| Formula | Symmetry | Theory | Result |
|---|---|---|---|
| Pd13Te3 | Fd-3m, No. 227 | DFT-r2SCAN | nearest neighbours (Pd–Te) 2.54 Å |
| Bi2S3O12 | R-3, No. 148 | DFT-r2SCAN | nearest neighbours (S–O) 1.47 Å; nearest neighbours (Bi–O) 2.28 Å |
| CeAs2O6F2 | P-3m1, No. 164 | r2SCAN+rVV10 | nearest neighbours (As–O) 1.66 Å; nearest neighbours (As–F) 1.71 Å; nearest neighbours (Ce–O) 2.23 Å |
| ThICl3 | C2/m, No. 12 | r2SCAN+rVV10 | nearest neighbours (Th–Cl) 2.54 Å; nearest neighbours (Th–I) 3.30 Å |
| VS3 | P2_1/m, No. 11 | r2SCAN+rVV10 | nearest neighbours (S–S) 2.04 Å; nearest neighbours (V–S) 2.36 Å |
| Mg2VBr6 | P-31m | r2SCAN+U+rVV10 | nearest neighbours (V–Br) 2.65 Å; nearest neighbours (Mg–Br) 2.67 Å |
| MgV8O20 | Pm | r2SCAN+rVV10 | nearest neighbours (V–O) 1.57 Å; nearest neighbours (Mg–O) 1.96 Å |
| 3R-GaAgO2 | - | DFT-r2SCAN | nearest neighbours (Ga–O) 1.99 Å; nearest neighbours (Ag–O) 2.10 Å |
| Bi2Sr2S5 | P-3m1, No. 164 | r2SCAN+rVV10 | nearest neighbours (Bi–S) 2.74 Å; nearest neighbours (Sr–S) 2.96 Å |
| ordered ZnTe0.25Se0.75 | P-43m, No. 215 | r2SCAN+rVV10 | nearest neighbours (Zn–Se) 2.46 Å; nearest neighbours (Zn–Te) 2.58 Å |
| LiSO3Cl | C2/m | r2SCAN+rVV10 | nearest neighbours (S–O) 1.44 Å; nearest neighbours (Li–O) 1.89 Å; nearest neighbours (S–Cl) 2.04 Å |
| SnBi12O20 | I23, No. 197 | DFT-r2SCAN | nearest neighbours (Sn–O) 1.97 Å; nearest neighbours (Bi–O) 2.07 Å |
| Hf3ScSe8 | C2/m, No. 12 | r2SCAN+rVV10 | nearest neighbours (Hf–Se) 2.66 Å; nearest neighbours (Sc–Se) 2.69 Å |
| CrLaO3 | Pnma, No. 62 | r2SCAN+U | nearest neighbours (Cr–O) 1.98 Å; nearest neighbours (La–O) 2.42 Å |
| CdPoI | C2/m, No. 12 | r2SCAN+rVV10 | nearest neighbours (Cd–I) 2.85 Å; nearest neighbours (Cd–Po) 2.89 Å |
| Cd3TeS2 | Fdd2, No. 43 | r2SCAN+rVV10 | nearest neighbours (Cd–S) 2.53 Å; nearest neighbours (Cd–Te) 2.79 Å |
| AlGaPd2Ba2 | Ibam, No. 72 | r2SCAN+rVV10 | nearest neighbours (Pd–Al) 2.53 Å; nearest neighbours (Pd–Ga) 2.57 Å; nearest neighbours (Ba–Pd) 3.35 Å |
| Y2B3C2 | Cmmm | DFT-r2SCAN | nearest neighbours (B–C) 1.43 Å; nearest neighbours (Y–C) 2.53 Å |
| BiFeO3 | R3m | r2SCAN+U | nearest neighbours (Fe–O) 1.94 Å; nearest neighbours (Bi–O) 2.18 Å |
| Pr2Co2I | P63/mmc | r2SCAN+rVV10 | nearest neighbours (Co–Co) 2.34 Å; nearest neighbours (Pr–Co) 2.98 Å; nearest neighbours (Pr–I) 3.44 Å |
| SmScHgTl | F-43m | DFT-r2SCAN | nearest neighbours (Sc–Hg) 3.19 Å; nearest neighbours (Sm–Tl) 3.19 Å |
| purple bronze Mo6TlO17 | - | DFT-r2SCAN | nearest neighbours (Mo–O) 1.73 Å; nearest neighbours (Tl–O) 2.98 Å |
| Sr6Rh5O15 | R32 | DFT-r2SCAN | nearest neighbours (Rh–O) 1.99 Å; nearest neighbours (Sr–O) 2.46 Å |
| Ru2MgO6 | P4_2/mnm, No. 136 | DFT-r2SCAN | nearest neighbours (Ru–O) 1.91 Å; nearest neighbours (Mg–O) 2.05 Å |
| AlICl6 | P2_1, No. 4 | r2SCAN+rVV10 | nearest neighbours (Al–Cl) 2.11 Å; nearest neighbours (I–Cl) 2.34 Å |
| Al4SnO7 | Pmn21 | DFT-r2SCAN | nearest neighbours (Al–O) 1.70 Å; nearest neighbours (Sn–O) 2.19 Å |
| PtVTe4 | C2/m | r2SCAN+rVV10 | nearest neighbours (Pt–Te) 2.68 Å; nearest neighbours (V–Te) 2.74 Å |
| AsTeBr | P3m1 | r2SCAN+rVV10 | nearest neighbours (As–Te) 2.77 Å; nearest neighbours (As–Br) 2.90 Å |
| Mg9CuO10 | C2/m, No. 12 | DFT-r2SCAN | nearest neighbours (Cu–O) 2.03 Å; nearest neighbours (Mg–O) 2.04 Å |
| ordered Ge0.25Si0.75O2 | P3_221, No. 154 | DFT-r2SCAN | nearest neighbours (Si–O) 1.61 Å; nearest neighbours (Ge–O) 1.73 Å |
| PdAg3Br8 | R-3m, No. 166 | r2SCAN+rVV10 | nearest neighbours (Pd–Br) 2.52 Å; nearest neighbours (Ag–Br) 2.66 Å |
| Sn2Ca3O7 | Cmc2_1, No. 36 | DFT-r2SCAN | nearest neighbours (Sn–O) 2.04 Å; nearest neighbours (Ca–O) 2.26 Å |